| Compound | Symmetry | Case | Functional | Remark | ZPL energy for hole capture by the -1 charge state [eV] |
|---|---|---|---|---|---|
| gallium aluminum arsenide (Ga₇AlAs₈) | F4̄3m | Al-site Ir, ordered alloy | DD-RSH-CAM | a lower state may be missing | 1.00 |